## tetragonal SnRuZr [P4/nmm]
r²SCAN results
ω_p: 3.00 eV
√⟨v_F²⟩: 5.07 ×10⁵ m/s
resistivity–mean free path product (ρλ): 29.5 ×10⁻¹⁶ Ω m²
ω_p,min: 2.90 eV
largest intraband plasma frequency: 3.04 eV
ρλ along the most favorable axis: 28.5 ×10⁻¹⁶ Ω m²